Task: estimate the PBEsol result for a Ba-for-C substitution (BaC) in 3C-silicon carbide (net charge +4 e) (remark: from a small supercell, whose images affect the defect strongly).
Answer: d(Ba–Si) for the 4 closest Si atoms 2.71 Å and stretching force constant between barium and each of its 4 nearest silicon atoms 7.8 eV/Å²